First-principles data

Ba<sub>2</sub>NiThO<sub>6</sub> (space group Fm-3m, cubic)
functional: r2SCAN+U
ρ: 7.63 g/cm³

NbI<sub>2</sub>Cl (space group C2/m, monoclinic)
functional: r2SCAN+D4
ρ: 5.00 g/cm³
E<sub>hull</sub> (compound itself excluded from the hull): 47 meV/atom

AuIn<sub>2</sub>SnP<sub>3</sub> (space group P3m1, trigonal)
functional: r2SCAN+rVV10
ρ: 5.69 g/cm³
E<sub>hull</sub> (compound itself excluded from the hull): 83 meV/atom
E<sub>coh</sub>: 3.49 eV/atom

Li<sub>10</sub>N<sub>3</sub>Br (space group P-6m2, hexagonal)
functional: r²SCAN
ρ: 1.76 g/cm³
E<sub>hull</sub> (compound itself excluded from the hull): -4 meV/atom
E<sub>coh</sub>: 2.89 eV/atom

scheelite hafnium germanate
functional: r²SCAN
ρ: 8.44 g/cm³
E<sub>hull</sub> (compound itself excluded from the hull): -18 meV/atom
E<sub>coh</sub>: 6.43 eV/atom

K<sub>3</sub>FeO<sub>3</sub> (space group C2/m, monoclinic)
functional: r²SCAN
ρ: 2.96 g/cm³
E<sub>hull</sub> (compound itself excluded from the hull): 11 meV/atom
E<sub>coh</sub>: 3.87 eV/atom

PtI3Cl (space group P-1)
functional: r2SCAN+rVV10
ρ: 6.16 g/cm³
E<sub>hull</sub> (compound itself excluded from the hull): 24 meV/atom
E<sub>coh</sub>: 2.64 eV/atom

ordered K<sub>0.5</sub>Na<sub>0.5</sub>NbO<sub>2</sub> (space group R-3m, rhombohedral)
functional: r2SCAN+rVV10
ρ: 5.54 g/cm³
E<sub>hull</sub> (compound itself excluded from the hull): 25 meV/atom
E<sub>coh</sub>: 5.80 eV/atom